Fd-3m MgAl2O4(111) on Cmcm Ta3N5(110) by r2SCAN+rVV10 -> work of separation per unit area 2.22 J m⁻², minimum interfacial distance 1.85 Å, interfacial dipole -2.67 eV